DFT results

Task: estimate the DFT-PBEsol result for InAlN$_{2}$ (space group P3m1) (uniaxial [0001] strain of +1.5%).
Answer: directionally averaged hole effective mass (harmonic mean) 0.358 m0, energy difference ΔE with respect to the unstrained lattice 2.319 meV/atom and uniaxial tensile stress (negative in compression) 3.910 GPa

Task: estimate the PBE+D3(BJ) result for Zn$_{3}$SeTe$_{2}$ (space group P3m1).
Answer: directionally averaged hole effective mass (harmonic mean) 0.213 m0

Q: What does PW91 give for InBN$_{2}$ (space group P-4m2)?
A: The directionally averaged hole effective mass (harmonic mean) is 0.273 m0.

Q: What does vdW-DF-C09 give for collinsite (Ca$_{2}$MgH$_{4}$P$_{2}$O$_{10}$)?
A: The directionally averaged hole effective mass (harmonic mean) is 2.886 m0.